1. CaHfO6PbTi [P-42c]: SCAN (remark: doubtful: it includes the strain energy of another functional's geometry) relative energy E_rel (reference: I-4 ordering) 8.369 meV per atom